Calculated properties

Q: What does transition-state theory on ωB97M-V//r²SCAN+rVV10 give for the reaction GeCl4 → GeCl3* + Cl* (opening one of the surface's Si-O bonds) on SiO₂ (amorphous, dried, strained exposed Si, 1.4 free OH/nm²) (1.45 nm² supercell, gas pressure 10 Pa) (remark: r2SCAN+rVV10 missed its lab check on sticking probabilities; one patch of a glass that a learned potential made; the product can fall back, so it assumes a further step that takes 1 s; the slab has a lower form; with estimated vibrations)?
A: The log10(r_net / s⁻¹) per site at 150 °C, competing reactions neglected is -1.4, the log10(r_net / s⁻¹) per site at 250 °C, competing reactions neglected is -3.5, the log10(r_net / s⁻¹) per site at 350 °C, competing reactions neglected is -5.0 and the log10(r_net / s⁻¹) per site at 450 °C, competing reactions neglected is -6.0.